At the transition-state theory on ωB97M-V//r2SCAN+rVV10 level, the reaction Ru(dmbd)(CO)2* + H2 → Ru(dmbd)(CO)2(H2) (which leaves the surface) on amorphous Al2O3 with 7.2 OH per nm², carrying the product of Ru(dmbd)(CO)3 → Ru(dmbd)(CO)2* + CO (1.11 nm² cell, gas at 10 Pa) (remark: not checked against measurements; one patch of a glass that a learned potential made; the slab has a lower form) shows a Arrhenius activation energy of the reaction from the adsorbed state (250 °C) of 0.73 eV, a log10 of the rate constant of the reaction from the adsorbed state in s⁻¹ (250 °C) of 4.9, a log10 of the reverse rate constant in s⁻¹ (250 °C) of 8.0, a Arrhenius activation energy of desorption of the gaseous product (250 °C) of 0.69 eV, a log10 of the rate constant of desorption of the gaseous product in s⁻¹ (250 °C) of 11.4 and a log10 of the reaction probability per collision (250 °C) of -7.4.
At the transition-state theory on r2SCAN+rVV10 level, the reaction nPrCOOH → C4H7O2* + H* (by C-H scission; nPrCOOH = butanoic acid) on clean Ru(0001) (1.01 nm² surface unit cell, gas-phase pressure of 10 Pa) (remark: this method missed its lab check on sticking probabilities) shows a Arrhenius activation energy of the reaction from the adsorbed state (250 °C) of 0.09 eV, a log10 of the prefactor of the reaction from the adsorbed state in s⁻¹ (250 °C) of 12.0, a log10 of the rate constant of the reaction from the adsorbed state in s⁻¹ (250 °C) of 11.2, a log10 of the reverse rate constant in s⁻¹ (250 °C) of 5.1 and a log10 of the reaction probability per collision (250 °C) of 0.0.
At the transition-state theory on r2SCAN+rVV10 level, the reaction O-H* + AlH3(NMe3) → O-AlH2(NMe3)* + H2 (AlH3(NMe3) = trihydrido(trimethylamine)aluminium) on amorphous SiO2 with a methylated surface, used as a model of SiOCH, having 2.8 Si-CH3 and 1.4 OH per square nanometer (1.45 nm² surface unit cell, gas-phase pressure of 10 Pa) (remark: this method missed its lab check on sticking probabilities; one patch of a glass that a learned potential made; the slab may have a lower form) shows a Arrhenius activation energy of the reaction from the adsorbed state (250 °C) of 0.38 eV, a log10 of the prefactor of the reaction from the adsorbed state in s⁻¹ (250 °C) of 11.7, a log10 of the rate constant of the reaction from the adsorbed state in s⁻¹ (250 °C) of 8.0, a log10 of the reverse rate constant in s⁻¹ (250 °C) of -6.1 and a log10 of the reaction probability per collision (250 °C) of -2.1.
At the transition-state theory on r2SCAN+rVV10 level, the reaction Ru(tmm)(CO)3 → C7H5O3Ru* + H* (by C-H scission; Ru(tmm)(CO)3 = tricarbonyl(trimethylenemethane)ruthenium) at a full inhibitor layer of butylphosphonic acid (bound by BuPO3H2 → PC4H10O3* + ½ H2; 5.4 per nm²) on bare W(110) (1.48 nm² cell, gas at 10 Pa) (remark: not checked against measurements; from a constrained structure, not a true saddle; the inhibitors move aside, over an unknown barrier; with estimated vibrations) shows a Arrhenius activation energy of the reaction from the adsorbed state (250 °C) of 4.64 eV, a log10 of the prefactor of the reaction from the adsorbed state in s⁻¹ (250 °C) of 10.3, a log10 of the rate constant of the reaction from the adsorbed state in s⁻¹ (250 °C) of -34.4 and a log10 of the reaction probability per collision (250 °C) of -48.4.
According to transition-state theory on ωB97M-V//r2SCAN+rVV10, the reaction [C5HF6O2]* + Mo(CO)6 → [C5HF6O2]Mo(CO)5* + CO at a full inhibitor layer of hexafluoroacetylacetone (enol) (bound by Hhfac + NH2* → C5HO2F6* + NH3; 1.7 per nm²) on amorphous Si3N4 with surface densities of 4.3 NH2 and 4.3 NH per nm² (1.16 nm² surface unit cell, gas-phase pressure of 10 Pa) (remark: not checked against measurements; its edge-sharing tetrahedra may be unusually reactive; one patch of a glass that a learned potential made; the slab has a lower form; with estimated vibrations) has a Arrhenius activation energy of the reaction from the adsorbed state (250 °C) of 1.62 eV, a log10 of the rate constant of the reaction from the adsorbed state in s⁻¹ (250 °C) of -3.4, a log10 of the reverse rate constant in s⁻¹ (250 °C) of 7.7 and a log10 of the reaction probability per collision (250 °C) of -16.1.
According to transition-state theory on rev-vdW-DF2//r2SCAN+rVV10, the reaction O-H* + HfCp(NMe2)3 → O-Hf(C5H5)(NMe2)2* + HNMe2 (HfCp(NMe2)3 = (cyclopentadienyl)tris(dimethylamido)hafnium) at a full inhibitor layer of (dimethylamino)trimethylsilane (bound by SiMe3(NMe2) + H* → SiC3H9* + C2H7N; 2.5 per nm²), less one molecule per cell, on amorphous HfO2 with 6.7 OH per nm² (1.19 nm² cell, gas at 10 Pa) (remark: not checked against measurements; one patch of a glass that a learned potential made; with estimated vibrations) has a Arrhenius activation energy of the reaction from the adsorbed state (250 °C) of 0.64 eV, a log10 of the rate constant of the reaction from the adsorbed state in s⁻¹ (250 °C) of 4.1 and a log10 of the reaction probability per collision (250 °C) of -10.8.